PET-MAD-S 1.6 (machine-learned potential) run on SrBaCs2F6 [Fm-3m, #225] finished: highest zone-center phonon frequency of the computed cell = 430.3 cm⁻¹
PBEsol run on ordered CdSe0.5S0.5 [P3m1, #156], superlattice with 1/1 periodicity finished: highest zone-center phonon frequency of the computed cell = 261.9 cm⁻¹
HSE06+D3 run on AlGa3Se2S2 [Pm] finished: highest zone-center phonon frequency of the computed cell = 431.4 cm⁻¹, E_mix (ref. Ga2SeS and Al2SeS, both P2/m) = -9.317 meV atom⁻¹
rVV10 run on Sn3HfS8 [P-3m1, #164] finished: highest zone-center phonon frequency of the computed cell = 318.1 cm⁻¹, E_mix (ref. HfS2 and SnS2, both P-3m1) = 46.74 meV atom⁻¹